Simulation summary

PBE gives Pb2NbZrO6 (#225) (uniaxially strained by +0.5% along [110]) a volume of 14.2 Å^3/atom.
GFN1-xTB (tight binding) predicts that Ga5AlN6 (#156) (uniaxially strained by -0.5% along [11-20]) has a volume of 12.8 Å^3/atom.
PBEsol gives ZrMo2Cr (#10) a volume of 15.5 Å^3/atom.
PW91 predicts that BaSrTi2O6 (#99) has a volume of 12.7 Å^3/atom.
SevenNet-l3i5 (machine-learned potential) predicts that ordered Hg0.5Zn0.5Se (#156) (uniaxially strained by -1% along [0001]) has a volume of 27.0 Å^3/atom.
PBE gives Cd3STe2 (P3m1) a volume of 33.2 Å^3/atom.
r²SCAN predicts that Ge2PbC3 (#156) has a volume of 14.4 Å^3/atom.
PBEsol+D3(BJ) predicts that AlB2N3 (#187) has a volume of 10.1 Å^3/atom.
PBEsol predicts that rhombohedral Ba2BiTaO6 has a volume of 15.6 Å^3/atom.
GFN1-xTB (tight binding) gives ordered NiGe0.25Si0.75 (#6) (under biaxial strain of -1.6% in the (001) plane) (remark: doubtful: it relaxed to a cell whose proportions differ from the given one's by over 8%) a volume of 13.7 Å^3/atom.
PBEsol predicts that Ti2NbC2N (#107) has a volume of 10.1 Å^3/atom.
PBE predicts that CaHgGeSe3 (#174) has a volume of 32.6 Å^3/atom.